Simulation summary

PBEsol on r2SCAN geometries gives Zn_i in amorphous TiO2 (Fermi level at mid-gap) (remark: not checked against measurements; a learned potential made the glass) a most stable charge state of 2 e. PBEsol on r2SCAN geometries predicts that an interstitial Al solute atom in amorphous Si:H with c_H = 10 at.% (Fermi level at mid-gap) (remark: not checked against measurements; a learned potential made the glass; the cell was lower at charge 0, which isn't counted; this method may prefer other sites) has a most stable charge state of 1 e. r2SCAN+rVV10 on r2SCAN geometries gives Al_i in amorphous La2O3 (Fermi level at mid-gap) (remark: not checked against measurements; a learned potential made the glass) a most stable charge state of 3 e. r2SCAN+rVV10 on r2SCAN geometries gives Co_i in amorphous TiO2 (Fermi level at mid-gap) (remark: not checked against measurements; a learned potential made the glass) a most stable charge state of 2 e. HSE06 on r2SCAN geometries gives an extra Na atom in amorphous SiOCN with 11% H (Fermi level at mid-gap) (remark: not checked against measurements; the glass is a bond-switching model) a most stable charge state of 1 e. DD-PBE0 on r2SCAN geometries gives Al_i in amorphous WO3 (Fermi level at mid-gap) (remark: not checked against measurements; a learned potential made the glass) a most stable charge state of 3 e. r²SCAN gives an extra Ba atom in fluorosilicate glass (SiOF) with 7% F (Fermi level at mid-gap) (remark: not checked against measurements; the glass is a bond-switching model) a most stable charge state of 2 e. r²SCAN gives an interstitial Ba atom in organosilicate glass (SiCOH) with 25% CH2 bridges (Fermi level at mid-gap) (remark: not checked against measurements; the glass is a bond-switching model) a most stable charge state of 2 e. r2SCAN+rVV10 on r2SCAN geometries predicts that Ru_i in amorphous Y2Si2O7 (Fermi level at mid-gap) (remark: not checked against measurements; a learned potential made the glass) has a most stable charge state of 2 e. HSE06 on r2SCAN geometries gives Al on Ge's site at the 30° Shockley partial in Ge [Fd-3m] (Burgers vector 1/6⟨112⟩, line along ⟨110⟩, glide plane (111), core structure: glide set, with its core atoms paired along the line, one defect per 16.1 Å of line) (remark: not checked against measurements; an electronic state is unsure) a most stable charge state (at the core, Fermi level at mid-gap) of -1 e and a most stable charge state (in the bulk, Fermi level at mid-gap) of -1 e. r²SCAN gives an extra Ga atom in amorphous SiO2 of ordinary density, built by bond switching (Fermi level at mid-gap) (remark: not checked against measurements; the glass is a bond-switching model) a most stable charge state of 1 e. r2SCAN+rVV10 on r2SCAN geometries gives an extra Ag atom in amorphous Na2Si2O5 (Fermi level at mid-gap) (remark: not checked against measurements; a learned potential made the glass) a most stable charge state of 1 e. HSE06 on r2SCAN geometries predicts that Ge dissolved interstitially in amorphous silicon nitride SiN:H with 20% H (Fermi level at mid-gap) (remark: not checked against measurements; the glass is a bond-switching model; no lower charge was tried; the guest binds to a flaw of the glass in some cells) has a most stable charge state of 0.00 e. HSE06 on r2SCAN geometries gives substitutional V on the Si site at the 30° Shockley partial dislocation in Si [Fd-3m] (Burgers vector 1/6⟨112⟩, line along ⟨110⟩, glide plane (111), core structure: glide set, with its core atoms paired along the line, one defect per 15.4 Å of line) (remark: not checked against measurements) a most stable charge state (at the core, Fermi level at mid-gap) of -1 e, a most stable charge state (in the bulk, Fermi level at mid-gap) of -1 e, a transition level above the bulk valence band (0/-1, at the core) of 0.56 eV and a transition level above the bulk valence band (0/-1, in the bulk) of 0.23 eV. DD-PBE0 on r2SCAN geometries gives an extra Mo atom in amorphous SiOCN with 11% H (Fermi level at mid-gap) (remark: not checked against measurements; the glass is a bond-switching model; no lower charge was tried) a most stable charge state of 0.00 e. HSE06 on r2SCAN geometries gives an extra Zn atom in amorphous Al2SiO5 (Fermi level at mid-gap) (remark: not checked against measurements; a learned potential made the glass) a most stable charge state of 2 e.